Task: estimate the PBEsol result for MnCo2In (space group Fm-3m).
Answer: unit-cell parameter a 5.885 Å, ρ<sub>calc</sub> 9.372 g/cm3, average nearest-neighbor distance ⟨d<sub>NN</sub>⟩ 2.548 Å and average distance between In and its 8 nearest neighbours 2.548 Å

Q: What does r2SCAN give for La substituting for Sr (10-fold site) in Sr3AlO4F (space group I4/mcm) (1 in 12)?
A: The unit-cell parameter a is 6.782 Å, the lattice parameter c is 11.19 Å, the ⟨d<sub>NN</sub>⟩ (dopant site, 10-fold coordination) is 2.815 Å and the lattice volume change on a per-atom basis is 0.651 %.

Task: estimate the r2SCAN result for trigonal Ru<sub>3</sub>P<sub>2</sub> (space group #164).
Answer: unit-cell parameter a 3.791 Å and lattice parameter c 5.528 Å

Task: estimate the r2SCAN result for Sc2Sn (space group P4/nmm).
Answer: unit-cell parameter a 4.278 Å, lattice parameter c 7.835 Å, ρ<sub>calc</sub> 4.833 g/cm3, average nearest-neighbor distance ⟨d<sub>NN</sub>⟩ 3.003 Å and average distance between Sn and its 9 nearest neighbours 3.051 Å

Task: estimate the PBEsol result for tetragonal ScTiCo<sub>2</sub> (space group #123).
Answer: unit-cell parameter a 2.985 Å and lattice parameter c 6.135 Å

Q: What does r2SCAN give for As<sub>P</sub> in trigonal Na<sub>2</sub>ThP<sub>2</sub> (space group #164) (1-in-18 replacement)?
A: The unit-cell parameter a is 4.391 Å, the lattice parameter c is 7.393 Å, the ⟨d<sub>NN</sub>⟩ (dopant site, 7-fold coordination) is 2.950 Å and the lattice volume change on a per-atom basis is 0.451 %.

Q: What does r2SCAN give for Nb<sub>V</sub> (next to 4 Pt and 10 V) in tetragonal V<sub>7</sub>Pt (space group #139) (1-in-28 replacement)?
A: The unit-cell parameter a is 4.235 Å, the lattice parameter c is 12.02 Å, the ⟨d<sub>NN</sub>⟩ (dopant site, 14-fold coordination) is 2.801 Å and the lattice volume change on a per-atom basis is 1.060 %.

Q: What does r2SCAN give for trigonal Ca<sub>2</sub>MnO<sub>3</sub> (space group #164)?
A: The unit-cell parameter a is 3.323 Å and the lattice parameter c is 8.030 Å.